At the r2SCAN meta-GGA level, K4MgO12U3 [Im-3m] shows an average net Bader charge per K atom of 0.86 e, an average net Bader charge per Mg atom of 1.78 e, an average net Bader charge per U atom of 2.98 e and an average net Bader charge per O atom of -1.18 e.
According to r2SCAN+rVV10, MgSe [P4_2/mnm] has an average net Bader charge per Mg atom of 1.65 e and an average net Bader charge per Se atom of -1.65 e.
At the r2SCAN+rVV10 level, CsRhSe3U [Cmcm] shows an average net Bader charge per Cs atom of 0.79 e, an average net Bader charge per Rh atom of -0.13 e, an average net Bader charge per U atom of 1.84 e and an average net Bader charge per Se atom of -0.83 e.
At the r2SCAN meta-GGA level, FeNa3O8Tl3 [C2/m] shows an average net Bader charge per Na atom of 0.88 e, an average net Bader charge per Tl atom of 1.53 e, an average net Bader charge per Fe atom of 1.88 e and an average net Bader charge per O atom of -1.14 e.
According to r2SCAN meta-GGA, B4NiY [Cmmm] has an average net Bader charge per Y atom of 1.79 e, an average net Bader charge per Ni atom of 0.21 e and an average net Bader charge per B atom of -0.50 e.
According to r2SCAN+rVV10, beta-Cl2O3SeZn2 has an average net Bader charge per Zn atom of 1.32 e, an average net Bader charge per Se atom of 2.10 e, an average net Bader charge per Cl atom of -0.63 e and an average net Bader charge per O atom of -1.16 e.
At the r2SCAN+rVV10 level, C7H9BO3 [P2_1/c] shows an average net Bader charge per C atom of 0.01 e, an average net Bader charge per H atom of 0.18 e, an average net Bader charge per B atom of 2.30 e and an average net Bader charge per O atom of -1.35 e.
According to r2SCAN+U, CsSn2VF8 [P-1] has an average net Bader charge per Cs atom of 0.91 e, an average net Bader charge per Sn atom of 1.61 e, an average net Bader charge per V atom of 2.14 e and an average net Bader charge per F atom of -0.78 e.
At the r2SCAN+rVV10 level, LaPt4Bi12 [Im-3] shows an average net Bader charge per La atom of 1.45 e, an average net Bader charge per Pt atom of -0.89 e and an average net Bader charge per Bi atom of 0.18 e.
At the r2SCAN meta-GGA level, La3In3Al2 [Cmcm] shows an average net Bader charge per La atom of 1.25 e, an average net Bader charge per In atom of -1.15 e and an average net Bader charge per Al atom of -0.14 e.
According to r2SCAN+rVV10, CsUOSe2 [P21/m] has an average net Bader charge per Cs atom of 0.84 e, an average net Bader charge per U atom of 2.27 e, an average net Bader charge per O atom of -1.05 e and an average net Bader charge per Se atom of -1.03 e.
According to r2SCAN meta-GGA, La2Cu3 [Cmce] has an average net Bader charge per La atom of 1.11 e and an average net Bader charge per Cu atom of -0.74 e.
At the r2SCAN meta-GGA level, AuIn4PtY2 [Amm2] shows an average net Bader charge per Y atom of 1.67 e, an average net Bader charge per Pt atom of -1.70 e, an average net Bader charge per Au atom of -1.53 e and an average net Bader charge per In atom of -0.03 e.
At the r2SCAN meta-GGA level, Al4Cu2La3 [C2/m] shows an average net Bader charge per La atom of 1.24 e, an average net Bader charge per Cu atom of -1.52 e and an average net Bader charge per Al atom of -0.17 e.
At the r2SCAN meta-GGA level, AuCuPd3 [C2/c] shows an average net Bader charge per Pd atom of -0.04 e, an average net Bader charge per Cu atom of 0.35 e and an average net Bader charge per Au atom of -0.22 e.
At the r2SCAN meta-GGA level, YAu2Si2 [I4/mmm] shows an average net Bader charge per Y atom of 1.77 e, an average net Bader charge per Au atom of -0.96 e and an average net Bader charge per Si atom of 0.08 e.
According to r2SCAN+rVV10, Cs3La2BiSe6 [C2/m] has an average net Bader charge per Cs atom of 0.77 e, an average net Bader charge per La atom of 1.86 e, an average net Bader charge per Bi atom of 1.20 e and an average net Bader charge per Se atom of -1.21 e.
At the r2SCAN meta-GGA level, Ag2Zn15Zr2 [R-3m] shows an average net Bader charge per Zr atom of 1.47 e, an average net Bader charge per Ag atom of -0.43 e and an average net Bader charge per Zn atom of -0.14 e.
At the r2SCAN meta-GGA level, CoSiV [P2_1/m] shows an average net Bader charge per V atom of 1.10 e, an average net Bader charge per Co atom of -0.71 e and an average net Bader charge per Si atom of -0.39 e.
At the r2SCAN meta-GGA level, Y3Al4 [Immm] shows an average net Bader charge per Y atom of 1.37 e and an average net Bader charge per Al atom of -1.03 e.
At the r2SCAN meta-GGA level, AuSn3Sr [Cmmm] shows an average net Bader charge per Sr atom of 1.42 e, an average net Bader charge per Au atom of -1.10 e and an average net Bader charge per Sn atom of -0.10 e.
According to r2SCAN+U+rVV10, C12H24Cl2N4NiO18Sr2 [P-1] has an average net Bader charge per Cl atom of -0.76 e.
According to r2SCAN+rVV10, NH4AuI3 [P-1] has an average net Bader charge per N atom of -1.15 e, an average net Bader charge per H atom of 0.48 e, an average net Bader charge per Au atom of 0.11 e and an average net Bader charge per I atom of -0.29 e.
According to r2SCAN meta-GGA, CsPr(CO3)2 [P-1] has an average net Bader charge per Cs atom of 0.91 e, an average net Bader charge per Pr atom of 2.35 e, an average net Bader charge per C atom of 2.34 e and an average net Bader charge per O atom of -1.32 e.
At the r2SCAN meta-GGA level, CaNbVIr2 [I-4m2] shows an average net Bader charge per Ca atom of 1.41 e, an average net Bader charge per Nb atom of 1.20 e, an average net Bader charge per V atom of 1.09 e and an average net Bader charge per Ir atom of -1.85 e.
At the r2SCAN meta-GGA level, BiC2O6Tl [C2/c] shows an average net Bader charge per Tl atom of 0.86 e, an average net Bader charge per Bi atom of 2.15 e, an average net Bader charge per C atom of 2.34 e and an average net Bader charge per O atom of -1.28 e.
At the r2SCAN meta-GGA level, CrCuNi4 [P4/mmm] shows an average net Bader charge per Cr atom of 0.61 e, an average net Bader charge per Ni atom of -0.16 e and an average net Bader charge per Cu atom of 0.04 e.
At the r2SCAN meta-GGA level, AgBGe2O6 [C2/c] shows an average net Bader charge per Ag atom of 0.71 e, an average net Bader charge per Ge atom of 2.56 e, an average net Bader charge per B atom of 2.44 e and an average net Bader charge per O atom of -1.38 e.
According to r2SCAN meta-GGA, GaMoTa [I4mm] has an average net Bader charge per Ta atom of 0.69 e, an average net Bader charge per Mo atom of -0.33 e and an average net Bader charge per Ga atom of -0.36 e.
According to r2SCAN meta-GGA, L12 In3Th has an average net Bader charge per Th atom of 1.36 e and an average net Bader charge per In atom of -0.45 e.
According to r2SCAN meta-GGA, Mg2Co12As7 [P-6] has an average net Bader charge per Mg atom of 1.68 e, an average net Bader charge per Co atom of 0.08 e and an average net Bader charge per As atom of -0.62 e.
At the r2SCAN+U level, F6MoNaRb2 [Fm-3m] shows an average net Bader charge per Rb atom of 0.91 e, an average net Bader charge per Na atom of 0.90 e, an average net Bader charge per Mo atom of 2.14 e and an average net Bader charge per F atom of -0.81 e.